1. Zr6AlSn (space group Pm-3): DFT-LDA DOS within ~0.4 eV of E_F 1.254 states/eV per atom
2. AgPt (space group Pmmm), 3 + 3 superlattice: DFT (PBEsol) average volume per atom 16 Å3/atom